Computed values

CaF2/Si(111) heterojunction with P replacing an interfacial Si atom, sheet concentration of 1.95×10¹⁴ atoms/cm²
functional: HSE06 hybrid DFT
remark: includes band bending; an idealized interface; this method failed its lab check
dopant-induced potential step at the CaF2/Si interface (positive when CaF2 bands rise relative to Si): -0.33 eV

interfacial F interstitial in the abrupt model of SiO2 on Si(111), sheet concentration of 0.49×10¹⁴ atoms/cm²
functional: r2SCAN meta-GGA
remark: another sort of site lies lower; includes band bending; an idealized interface; this method failed its lab check
dopant-induced potential step at the SiO2/Si interface (positive when SiO2 bands rise relative to Si): 0.07 eV

interfacial As occupying Ge or Si lattice sites in the SiO2/Si0.75Ge0.25(001) heterostructure, sheet concentration of 1.66×10¹⁴ atoms/cm²
functional: HSE06 hybrid DFT
remark: a nearly equal site gives another shift; includes band bending; an idealized interface; this method failed its lab check
upward shift of the SiO2 band edges relative to those of Si0.75Ge0.25 caused by the dopant: -0.87 eV

substitutional Ga at the SiO2/Si(001) interface, Si site, dimer model, sheet concentration of 1.69×10¹⁴ atoms/cm²
functional: HSE06 hybrid DFT
remark: a nearly equal site gives another shift; includes band bending; an idealized interface; this method failed its lab check
dopant-induced potential step at the SiO2/Si interface (positive when SiO2 bands rise relative to Si): 0.40 eV

interfacial Na interstitial in the abrupt model of SiO2 on Si(110), sheet concentration of 0.8×10¹⁴ atoms/cm²
functional: r2SCAN meta-GGA
remark: includes band bending; an idealized interface; this method failed its lab check
dopant-induced potential step at the SiO2/Si interface (positive when SiO2 bands rise relative to Si): -1.58 eV

CaF2/Si(111) heterojunction with B replacing an interfacial Si atom, sheet concentration of 1.95×10¹⁴ atoms/cm²
functional: HSE06 hybrid DFT
remark: includes band bending; an idealized interface; this method failed its lab check
dopant-induced potential step at the CaF2/Si interface (positive when CaF2 bands rise relative to Si): 0.35 eV

SiO2/Si(111) abrupt interface with As substituted for Si, sheet concentration of 1.95×10¹⁴ atoms/cm²
functional: HSE06 hybrid DFT
remark: includes band bending; an idealized interface; this method failed its lab check
dopant-induced potential step at the SiO2/Si interface (positive when SiO2 bands rise relative to Si): -0.79 eV

interfacial Bi occupying Ge or Si lattice sites in the SiO2/Si0.5Ge0.5(001) heterostructure, sheet concentration of 1.62×10¹⁴ atoms/cm²
functional: HSE06 hybrid DFT
remark: includes band bending; an idealized interface; this method failed its lab check
upward shift of the SiO2 band edges relative to those of Si0.5Ge0.5 caused by the dopant: -0.26 eV